Relaxed structures from a DFT study of an O vacancy near the interface of SiO2 on Si(001)

They can include metastable forms and reference structures, such as a clean host or a free molecule. Learned potentials proposed many of the starting structures, and made any amorphous part.

A reaction's end (ClH7O85Si166), relaxed in r2SCAN:
259
Lattice="12.1738 0 0 0 12.1738 0 -0.3008 0.1299 29.8115" pbc="T T T"
O 5.972 6.064 0.098
Si 9.355 11.243 0.122
O 3.814 1.392 0.204
Si 2.456 8.953 0.393
Si 2.264 0.924 0.528
O 10.416 10.081 0.477
Si 4.482 5.548 0.63
Si 11.722 7.674 0.621
Si 7.112 10.562 0.632
Si 5.29 1.93 0.69
Si 11.908 3.908 0.722
Si 7.461 6.607 0.667
Si 9.562 3.281 0.89
O 9.885 0.294 1.024
Si 2.322 10.984 1.673
Si 3.518 7.341 1.81
Si 6.114 0.085 1.916
Si 1.117 2.435 1.938
Si 7.205 8.582 1.927
Si 10.908 9.426 1.921
Si 8.416 4.962 2.034
Si 12.102 5.868 1.973
Si 4.821 3.738 2.068
Si 9.664 1.395 2.218
Si 4.174 11.563 3.136
Si 1.765 6.644 3.247
Si 5.324 8.008 3.231
Si 0.514 10.42 3.156
Si 2.918 3.143 3.307
Si 9.039 9.092 3.327
Si 7.804 0.692 3.429
Si 11.586 1.788 3.443
Si 6.644 4.284 3.407
Si 10.25 5.557 3.381
Si 1.126 8.553 4.533
Si 3.546 1.223 4.551
Si 5.995 6.182 4.635
Si 4.753 9.806 4.617
Si 10.882 3.683 4.687
Si 2.366 4.923 4.712
Si 8.442 10.963 4.662
Si -0.049 12.113 4.714
Si 7.206 2.484 4.784
Si 9.655 7.345 4.756
Si 1.781 0.614 6.006
Si 5.331 1.836 6.011
Si 0.526 4.312 6.039
Si 4.204 5.533 6.029
Si 11.526 7.977 6.013
Si 2.931 9.161 5.962
Si 6.594 10.371 6.001
Si 10.26 11.562 6.038
Si 9.069 3.076 6.071
Si 7.803 6.739 6.054
Si 9.668 1.233 7.391
Si 1.149 2.46 7.358
Si 4.78 3.68 7.369
Si 8.435 4.906 7.406
Si -0.068 6.141 7.384
Si 3.567 7.359 7.366
Si 7.206 8.565 7.402
Si 10.883 9.764 7.411
Si 2.36 10.974 7.368
Si 5.983 12.197 7.368
Si 7.816 0.642 8.724
Si 11.499 1.862 8.729
Si 2.964 3.083 8.729
Si 6.605 4.271 8.745
Si 10.276 5.529 8.741
Si 1.758 6.729 8.741
Si 0.537 10.405 8.747
Si 4.169 11.583 8.74
Si 5.385 7.947 8.755
Si 9.044 9.155 8.762
Si -0.063 0.066 10.108
Si 3.571 1.259 10.09
Si 7.225 2.457 10.111
Si 10.9 3.693 10.093
Si 2.376 4.897 10.104
Si 5.984 6.095 10.106
Si 9.643 7.316 10.123
Si 1.136 8.559 10.078
Si 4.782 9.777 10.106
Si 8.435 11.007 10.094
Si 9.065 3.095 11.448
Si 11.491 7.948 11.437
Si 2.952 9.148 11.441
Si 10.268 11.642 11.439
Si 1.757 0.679 11.477
Si 5.391 1.852 11.466
Si 0.571 4.266 11.463
Si 4.18 5.49 11.505
Si 7.807 6.689 11.476
Si 6.603 10.412 11.45
Si 9.698 1.305 12.823
Si -0.03 6.108 12.768
Si 3.558 7.343 12.831
Si 7.176 8.556 12.758
Si 10.852 9.792 12.75
Si 2.355 10.987 12.761
Si 6.011 12.228 12.845
Si 1.19 2.486 12.913
Si 4.792 3.648 12.873
Si 8.415 4.86 12.867
Si 10.319 5.538 14.091
Si 8.984 9.222 14.06
Si 0.51 10.397 14.075
Si 4.152 11.565 14.148
Si 7.866 0.744 14.171
Si 11.507 1.891 14.246
Si 1.747 6.699 14.199
Si 5.387 7.971 14.167
Si 3.039 3.013 14.336
Si 6.584 4.228 14.281
Si 9.672 7.404 15.336
Si 1.104 8.576 15.448
Si 8.416 11.05 15.437
Si 5.981 6.157 15.51
Si 4.799 9.777 15.549
Si -0.066 12.168 15.514
Si 10.849 3.779 15.564
Si 2.503 4.951 15.635
Si 3.604 1.091 15.674
Si 7.176 2.395 15.745
Si 7.957 6.609 16.661
Si 11.3 8.374 16.69
Si 0.649 4.154 16.809
Si 2.849 9.331 16.796
Si 6.487 10.911 16.763
Si 10.323 11.331 16.771
Si 1.813 0.112 16.935
Si 8.887 3.579 16.899
Si 5.602 1.014 16.978
Si 4.319 5.553 17.054
O 8.352 5.105 17.18
O 10.788 9.819 17.243
O 2.343 10.78 17.32
H 4.785 4.294 17.704
O 0.854 2.958 17.834
H 0.617 5.472 17.907
O 7.899 7.649 17.916
H 10.052 12.138 17.988
O 11.519 7.524 18.055
O 3.041 8.363 18.116
O 6.948 10.176 18.174
O 1.394 0.691 18.363
O 9.267 3.084 18.409
Si 4.15 7.297 18.66
Si 7.044 8.687 18.811
Si 11.872 6.239 18.914
O 5.54 8.11 18.87
O 3.301 2.029 19.096
Si 1.643 2.177 19.13
O 10.601 5.304 19.076
Si 4.704 1.251 19.177
Si 9.725 4.05 19.636
O 4.477 11.924 19.821
Cl 1.959 4.203 20.009
O 3.765 6.764 20.143
O 5.694 2.08 20.165
O 0.502 6.715 20.189
O 7.789 8.783 20.239
O 0.734 1.738 20.445
O 8.46 4.675 20.396
H 2.178 11.036 20.505
O 10.697 3.22 20.564
O 6.107 5.744 20.764
Si 3.504 11.376 21.018
O 8.049 1.452 21.112
O 8.691 11.101 21.135
Si 11.561 2.046 21.237
O 10.61 0.725 21.274
Si 4.737 6.368 21.384
Si 6.591 2.022 21.505
Si 7.307 4.94 21.485
H 2.149 8.683 21.557
Si 8.062 9.68 21.562
Si 9.098 0.373 21.708
O 4.102 10.03 21.711
Si 0.559 7.074 21.765
O 11.318 7.801 22.045
O 6.769 3.528 22.069
O 1.841 7.978 22.131
O 3.389 0.35 22.155
O 5.13 7.69 22.22
O 4.064 5.251 22.322
O 6.65 9.886 22.305
O 5.881 1.105 22.649
O 9.093 9 22.589
Si 5.199 9.25 22.605
O 11.815 2.587 22.748
O 0.655 5.734 22.654
O 7.816 5.842 22.733
O 3.877 2.684 23.15
Si 4.342 1.145 23.184
O 9.975 4.527 23.178
Si 10.357 8.262 23.248
O 8.955 0.444 23.323
Si 3.862 4.233 23.553
Si 11.003 3.463 23.837
Si 8.98 5.622 23.837
O 9.793 6.994 24.092
O 2.428 4.53 24.221
Si 1.031 5.308 24.164
O 4.955 9.421 24.206
O 11.238 9.179 24.258
O 11.259 0.202 24.479
Si 9.809 0.901 24.608
O 4.222 0.446 24.65
O 10.066 2.49 24.725
O -0.106 4.293 24.731
O 5.01 4.48 24.681
O 1.101 6.647 25.049
O 1.669 11.983 24.954
O 4.799 7.034 25.124
O 8.386 5.1 25.241
Si 5.417 8.489 25.453
O 7.045 8.488 25.608
Si 0.199 12.149 25.613
Si 3.07 12.27 25.733
Si 4.928 5.598 25.847
O 9.04 0.452 25.932
Si 11.155 9.385 25.871
O 9.564 9.429 26.14
O -0.255 10.751 26.336
Si 1.095 7.369 26.488
O 2.239 8.516 26.497
O 0.298 1.319 26.557
Si 8.041 9.261 26.636
O 2.896 1.387 26.708
Si 7.746 5.061 26.717
O 6.268 5.713 26.734
O 11.843 8.134 26.656
O 3.306 10.996 26.699
O 3.652 5.253 26.759
O 7.42 10.747 26.831
O 4.799 8.952 26.882
O 7.472 3.537 27.17
Si 3.306 9.475 27.24
Si 8.246 12.088 27.203
Si 1.548 1.924 27.441
O 1.739 3.544 27.607
O 1.369 6.208 27.608
O 8.721 5.875 27.734
O 7.237 1.025 27.783
Si 2.461 5.003 27.808
O 8.129 8.462 28.037
Si 7.276 2.517 28.399
O 9.302 11.721 28.371
Si 8.725 7.14 28.78
O 3.002 9.396 28.831
O 1.271 1.205 28.871
H -0.169 4.279 29.125
O 5.884 2.638 29.238
H 6.027 10.478 29.199
O 8.553 2.79 29.347
O 3.154 5.142 29.271
O 10.255 7.418 29.312
O 0.659 8.459 29.805

A reaction's end (ClH7O85Si166), relaxed in HSE06:
259
Lattice="12.1738 0 0 0 12.1738 0 -0.3008 0.1299 29.8115" pbc="T T T"
O 0.972 8.333 0.035
O 5.971 6.08 0.124
Si 9.374 11.262 0.127
O 3.818 1.378 0.242
Si 2.462 8.966 0.423
O 10.433 10.114 0.514
Si 2.266 0.923 0.56
Si 4.48 5.559 0.646
Si 7.131 10.571 0.648
Si 5.298 1.915 0.71
Si 7.461 6.625 0.682
Si 11.734 7.685 0.664
Si 11.908 3.915 0.768
Si 9.563 3.296 0.928
O 9.868 0.33 1.018
Si 2.322 10.987 1.71
Si 3.521 7.348 1.834
Si 6.117 0.076 1.943
Si 7.208 8.594 1.948
Si 10.913 9.44 1.949
Si 1.118 2.434 1.967
Si 12.106 5.876 2.013
Si 4.824 3.738 2.072
Si 8.415 4.98 2.055
Si 9.66 1.4 2.238
Si 0.517 10.42 3.191
Si 4.176 11.56 3.164
Si 2.924 3.143 3.323
Si 1.772 6.647 3.277
Si 5.327 8.013 3.251
Si 9.041 9.093 3.349
Si 6.641 4.287 3.419
Si 10.248 5.561 3.406
Si 7.804 0.687 3.451
Si 11.584 1.78 3.462
Si 3.544 1.222 4.57
Si 5.992 6.182 4.648
Si 1.127 8.551 4.562
Si 4.75 9.803 4.643
Si 10.875 3.677 4.7
Si 2.368 4.918 4.731
Si 8.438 10.96 4.685
Si 12.119 12.111 4.744
Si 7.2 2.483 4.796
Si 9.652 7.346 4.779
Si 1.778 0.612 6.026
Si 5.326 1.835 6.026
Si 0.52 4.306 6.05
Si 4.203 5.531 6.044
Si 11.522 7.975 6.034
Si 2.929 9.158 5.988
Si 6.589 10.368 6.024
Si 9.061 3.071 6.082
Si 7.797 6.735 6.069
Si 10.252 11.559 6.064
Si 9.653 1.232 7.41
Si 1.137 2.456 7.373
Si 4.772 3.677 7.383
Si 8.423 4.896 7.415
Si 12.097 6.132 7.394
Si 3.563 7.35 7.384
Si 7.199 8.558 7.417
Si 10.874 9.759 7.431
Si 2.353 10.971 7.389
Si 5.974 12.196 7.385
Si 7.8 0.643 8.745
Si 11.485 1.859 8.744
Si 2.953 3.08 8.739
Si 10.264 5.514 8.744
Si 1.749 6.718 8.749
Si 6.594 4.264 8.758
Si 5.383 7.934 8.77
Si 9.034 9.146 8.778
Si 0.527 10.4 8.764
Si 4.163 11.58 8.758
Si -0.079 0.063 10.121
Si 3.558 1.259 10.101
Si 7.202 2.458 10.133
Si 10.883 3.688 10.108
Si 2.358 4.889 10.116
Si 5.976 6.081 10.125
Si 9.624 7.294 10.124
Si 1.119 8.544 10.083
Si 4.777 9.763 10.11
Si 8.421 11.003 10.103
Si 11.471 7.911 11.431
Si 2.943 9.13 11.432
Si 10.249 11.637 11.449
Si 1.741 0.687 11.483
Si 5.363 1.858 11.491
Si 9.044 3.094 11.461
Si 0.553 4.26 11.478
Si 4.162 5.479 11.513
Si 7.802 6.666 11.495
Si 6.594 10.398 11.459
Si 10.819 9.754 12.72
Si 2.345 10.977 12.727
Si 9.679 1.306 12.829
Si -0.053 6.092 12.793
Si 3.534 7.329 12.83
Si 7.17 8.538 12.763
Si 5.993 12.218 12.842
Si 1.166 2.486 12.931
Si 4.746 3.651 12.907
Si 8.409 4.846 12.906
Si 0.496 10.346 13.999
Si 10.324 5.489 14.149
Si 5.366 7.961 14.149
Si 8.983 9.184 14.071
Si 4.125 11.56 14.129
Si 7.845 0.73 14.165
Si 1.734 6.686 14.211
Si 11.476 1.904 14.256
Si 6.55 4.224 14.297
Si 2.977 3.058 14.386
Si 9.685 7.375 15.37
Si 1.097 8.58 15.423
Si 8.41 11.031 15.419
Si -0.127 12.098 15.394
Si 5.954 6.168 15.515
Si 4.779 9.771 15.519
Si 3.557 1.092 15.644
Si 7.14 2.373 15.736
Si 10.909 3.756 15.66
Si 2.388 4.974 15.728
Si 7.936 6.598 16.663
Si 11.333 8.35 16.712
Si 6.469 10.899 16.718
Si 10.324 11.283 16.748
Si 2.842 9.328 16.779
Si 1.737 12.216 16.779
Si 8.86 3.555 16.872
Si 5.549 0.983 16.954
Si 0.558 4.412 17.125
O 8.255 5.061 17.121
Si 4.283 5.578 17.058
O 10.788 9.786 17.259
O 2.341 10.786 17.293
H 4.759 4.328 17.716
O 7.89 7.63 17.929
H 10.089 12.13 17.943
O 1.023 3.166 18.077
O 11.686 7.499 18.051
O 3.056 8.384 18.114
O 6.946 10.173 18.125
O 1.101 0.632 18.151
O 9.182 3.08 18.408
Si 11.818 6.016 18.651
Si 4.166 7.331 18.672
Si 7.055 8.704 18.793
O 10.331 5.447 18.936
O 5.553 8.131 18.876
Si 1.537 1.939 18.987
O 3.158 1.832 19.069
Si 4.638 1.164 19.16
Si 9.661 4.117 19.564
O 4.452 11.87 19.859
O 5.564 2.067 20.146
O 0.402 6.192 20.095
O 3.791 6.895 20.219
O 7.783 8.861 20.222
H 1.651 5.053 20.31
O 0.743 1.819 20.395
O 10.811 3.394 20.404
Cl 2.607 4.174 20.38
O 8.431 4.609 20.454
H 2.162 11.016 20.587
O 6.126 5.794 20.75
H 2.364 7.965 20.989
O 10.546 0.883 21.134
O 7.963 1.465 21.063
Si 11.535 2.164 21.137
O 8.739 11.159 21.137
Si 3.482 11.38 21.091
Si 4.817 6.464 21.427
Si 6.504 2.018 21.462
Si 7.265 4.921 21.495
Si 0.46 6.984 21.531
O 1.559 8.153 21.482
Si 8.095 9.741 21.542
Si 9.08 0.462 21.66
O 4.149 10.112 21.838
O 11.226 7.645 21.928
O 6.652 3.524 22.024
O 3.347 0.419 22.163
O 5.228 7.784 22.236
O 6.717 9.967 22.342
O 4.198 5.39 22.446
O 9.137 9.024 22.524
O 5.851 1.092 22.625
O 0.81 5.809 22.584
O 11.788 2.664 22.655
Si 5.275 9.332 22.668
O 7.749 5.78 22.776
Si 4.328 1.183 23.19
O 3.937 2.744 23.151
O 9.951 4.54 23.18
Si 10.356 8.211 23.163
O 9.016 0.582 23.275
Si 3.943 4.285 23.591
Si 11.032 3.516 23.802
Si 8.944 5.614 23.85
O 9.736 7.001 24.044
Si 1.109 5.371 24.103
O 2.486 4.567 24.206
O 11.281 9.094 24.165
O 5.032 9.441 24.269
O 11.302 0.233 24.447
Si 9.867 0.954 24.589
O -0.053 4.37 24.632
O 4.225 0.49 24.657
O 10.171 2.531 24.744
O 5.061 4.484 24.749
O 1.701 11.994 24.947
O 1.185 6.694 25.004
O 4.819 7.045 25.188
O 8.401 5.111 25.278
Si 5.452 8.494 25.514
Si 0.226 12.139 25.588
O 7.073 8.474 25.666
Si 3.088 12.278 25.744
Si 11.187 9.342 25.776
O 9.095 0.478 25.904
Si 4.958 5.607 25.905
O 9.601 9.397 26.057
O -0.235 10.713 26.237
Si 1.134 7.367 26.465
O 2.268 8.516 26.534
O 0.32 1.276 26.579
O 11.872 8.113 26.593
Si 8.106 9.266 26.633
O 2.907 1.377 26.736
O 3.325 10.996 26.694
Si 7.769 5.075 26.758
O 3.682 5.23 26.797
O 6.296 5.733 26.787
O 7.505 10.761 26.807
O 4.819 8.967 26.932
O 7.486 3.555 27.207
Si 8.313 12.108 27.187
Si 3.323 9.489 27.271
Si 1.558 1.905 27.466
O 1.748 3.528 27.626
O 1.378 6.184 27.563
O 7.302 1.041 27.767
Si 2.469 4.99 27.821
O 8.746 5.891 27.764
O 8.223 8.498 28.046
Si 7.3 2.517 28.421
O 9.343 11.731 28.374
Si 8.752 7.159 28.805
O 1.28 1.202 28.899
O 2.999 9.43 28.858
H -0.171 4.281 29.169
H 6.045 10.484 29.217
O 5.901 2.588 29.252
O 3.14 5.167 29.288
O 8.558 2.815 29.38
O 10.272 7.415 29.359

A reaction's end (ClH7O85Si166), relaxed in HSE06:
259
Lattice="12.1738 0 0 0 12.1738 0 -0.3008 0.1299 29.8115" pbc="T T T"
O 0.958 8.33 0.028
O 5.976 6.075 0.128
Si 9.363 11.256 0.145
O 3.82 1.379 0.247
Si 2.453 8.956 0.409
O 10.426 10.105 0.514
Si 2.268 0.922 0.559
Si 4.485 5.555 0.641
Si 11.718 7.681 0.647
Si 5.296 1.922 0.716
Si 7.463 6.615 0.692
Si 7.123 10.568 0.661
Si 11.906 3.91 0.76
Si 9.562 3.293 0.926
O 9.873 0.318 1.036
Si 2.324 10.982 1.697
Si 3.517 7.344 1.823
Si 6.117 0.082 1.945
Si 10.911 9.432 1.946
Si 1.119 2.435 1.963
Si 12.1 5.874 1.998
Si 7.207 8.588 1.951
Si 4.822 3.742 2.077
Si 8.416 4.973 2.062
Si 9.661 1.402 2.242
Si 5.323 8.011 3.245
Si 0.519 10.419 3.179
Si 4.175 11.561 3.155
Si 2.921 3.147 3.321
Si 1.768 6.648 3.263
Si 9.041 9.093 3.348
Si 6.641 4.287 3.422
Si 10.251 5.563 3.403
Si 7.805 0.693 3.452
Si 11.587 1.786 3.46
Si 1.13 8.553 4.549
Si 3.547 1.225 4.561
Si 5.993 6.185 4.645
Si 4.753 9.805 4.633
Si 10.882 3.684 4.698
Si 2.368 4.925 4.724
Si 8.443 10.964 4.679
Si -0.048 12.112 4.731
Si 7.205 2.488 4.798
Si 9.656 7.349 4.775
Si 1.783 0.617 6.014
Si 5.33 1.837 6.019
Si 0.526 4.314 6.046
Si 4.205 5.536 6.038
Si 11.528 7.979 6.025
Si 2.931 9.162 5.974
Si 6.593 10.371 6.012
Si 9.069 3.079 6.078
Si 7.8 6.741 6.063
Si 10.261 11.562 6.051
Si 9.668 1.236 7.395
Si 1.149 2.462 7.361
Si 4.78 3.681 7.373
Si 8.434 4.908 7.41
Si -0.068 6.142 7.388
Si 3.568 7.359 7.373
Si 7.205 8.566 7.408
Si 10.883 9.765 7.419
Si 2.36 10.976 7.373
Si 5.982 12.199 7.373
Si 7.816 0.644 8.724
Si 11.498 1.864 8.728
Si 2.964 3.084 8.729
Si 6.605 4.271 8.745
Si 10.276 5.53 8.741
Si 1.758 6.729 8.742
Si 0.537 10.408 8.749
Si 4.169 11.585 8.74
Si 5.385 7.948 8.758
Si 9.044 9.155 8.764
Si -0.065 0.07 10.104
Si 3.571 1.261 10.086
Si 7.225 2.458 10.107
Si 10.9 3.695 10.089
Si 2.375 4.897 10.101
Si 5.984 6.094 10.103
Si 9.641 7.317 10.12
Si 1.134 8.561 10.073
Si 4.781 9.779 10.101
Si 8.435 11.009 10.089
Si 9.064 3.095 11.44
Si 11.489 7.949 11.429
Si 2.951 9.15 11.431
Si 6.602 10.415 11.441
Si 10.266 11.645 11.432
Si 1.755 0.683 11.469
Si 5.391 1.853 11.458
Si 0.57 4.265 11.456
Si 4.178 5.489 11.497
Si 7.806 6.687 11.469
Si 7.175 8.557 12.741
Si 10.852 9.794 12.737
Si 2.353 10.989 12.744
Si 6.012 0.057 12.834
Si 9.696 1.306 12.812
Si -0.032 6.109 12.754
Si 3.556 7.344 12.815
Si 1.187 2.487 12.905
Si 4.789 3.648 12.861
Si 8.413 4.858 12.857
Si 8.982 9.225 14.04
Si 10.318 5.536 14.075
Si 5.386 7.973 14.143
Si 0.511 10.398 14.058
Si 4.15 11.569 14.126
Si 7.864 0.746 14.159
Si 11.503 1.89 14.234
Si 1.745 6.701 14.179
Si 3.036 3.015 14.323
Si 6.58 4.225 14.265
Si 9.671 7.405 15.311
Si 1.107 8.578 15.426
Si 8.418 11.051 15.417
Si 10.843 3.776 15.549
Si 5.979 6.159 15.482
Si 4.796 9.781 15.518
Si -0.067 12.164 15.498
Si 2.499 4.956 15.612
Si 3.6 1.089 15.652
Si 7.165 2.393 15.73
Si 7.953 6.613 16.631
Si 11.303 8.368 16.663
Si 6.483 10.912 16.729
Si 0.648 4.151 16.788
Si 2.853 9.332 16.773
Si 10.325 11.319 16.753
Si 1.813 0.109 16.916
Si 8.875 3.582 16.878
Si 5.591 1.006 16.96
Si 4.319 5.557 17.022
O 8.342 5.108 17.142
O 10.791 9.809 17.218
O 2.345 10.779 17.291
H 4.781 4.296 17.667
O 0.869 2.945 17.792
H 0.615 5.451 17.904
O 7.898 7.656 17.881
O 11.53 7.503 18.015
H 10.055 12.121 17.972
O 3.058 8.361 18.085
O 6.936 10.173 18.137
O 1.403 0.688 18.343
O 9.238 3.092 18.391
Si 4.161 7.295 18.633
O 5.55 8.101 18.846
Si 7.046 8.691 18.78
Si 11.854 6.227 18.891
O 10.581 5.298 19.045
O 3.301 2.03 19.082
Si 1.643 2.176 19.103
Si 4.692 1.234 19.169
Si 9.71 4.049 19.617
O 4.443 11.919 19.822
Cl 1.944 4.195 19.966
O 3.784 6.747 20.111
O 5.699 2.043 20.15
O 0.462 6.699 20.177
O 7.797 8.8 20.202
O 0.722 1.741 20.412
O 8.463 4.676 20.398
O 10.686 3.212 20.531
H 2.161 11.027 20.542
O 6.122 5.753 20.77
Si 3.493 11.378 21.038
O 8.04 1.428 21.126
Si 11.553 2.044 21.209
O 8.699 11.092 21.151
O 10.604 0.724 21.258
Si 4.739 6.365 21.366
Si 6.582 2.003 21.497
Si 7.307 4.928 21.484
H 2.045 8.761 21.541
Si 8.059 9.669 21.543
Si 9.102 0.365 21.717
Si 0.539 7.081 21.744
O 4.102 10.046 21.736
O 6.758 3.514 22.039
O 11.301 7.798 22.043
O 1.812 8.004 22.077
O 3.381 0.357 22.168
O 5.1 7.686 22.212
O 4.069 5.237 22.293
O 6.645 9.86 22.279
O 0.671 5.753 22.641
O 9.075 8.974 22.57
Si 5.195 9.241 22.605
O 5.869 1.107 22.652
O 11.804 2.587 22.718
O 7.808 5.803 22.752
Si 4.335 1.15 23.195
O 3.877 2.687 23.163
O 9.979 4.522 23.187
Si 10.337 8.252 23.242
O 8.98 0.446 23.331
Si 3.87 4.242 23.539
Si 11.015 3.458 23.824
Si 8.978 5.605 23.849
Si 1.043 5.317 24.145
O 9.776 6.986 24.085
O 2.442 4.551 24.203
O 4.977 9.408 24.208
O 11.207 9.172 24.255
O 11.273 0.206 24.5
Si 9.825 0.903 24.619
O 4.216 0.455 24.662
O 10.091 2.489 24.725
O -0.083 4.288 24.701
O 5.018 4.501 24.66
O 1.109 6.647 25.041
O 1.673 11.985 24.971
O 4.799 7.039 25.157
O 8.407 5.091 25.263
Si 5.421 8.494 25.472
O 7.044 8.5 25.642
Si 0.206 12.14 25.634
Si 3.071 12.272 25.749
Si 4.935 5.591 25.848
O 9.054 0.46 25.944
Si 11.153 9.371 25.869
O 9.569 9.414 26.165
O -0.252 10.733 26.331
Si 1.105 7.361 26.482
O 2.242 8.511 26.509
O 0.308 1.296 26.594
O 11.852 8.122 26.642
O 2.9 1.382 26.73
Si 7.755 5.06 26.734
O 6.276 5.699 26.727
Si 8.048 9.266 26.663
O 3.297 10.996 26.71
O 3.669 5.215 26.759
O 4.793 8.967 26.891
O 7.444 10.757 26.852
O 7.481 3.543 27.203
Si 8.268 12.097 27.22
Si 3.299 9.478 27.252
Si 1.556 1.915 27.468
O 1.747 3.535 27.631
O 1.387 6.195 27.591
O 7.266 1.036 27.801
Si 2.477 4.993 27.811
O 8.714 5.887 27.752
O 8.132 8.469 28.064
Si 7.287 2.522 28.428
O 9.314 11.726 28.394
Si 8.724 7.146 28.801
O 2.989 9.4 28.842
O 1.285 1.206 28.9
H -0.175 4.275 29.161
H 6.036 10.485 29.23
O 5.893 2.616 29.264
O 3.167 5.159 29.271
O 10.25 7.423 29.342
O 8.552 2.814 29.382
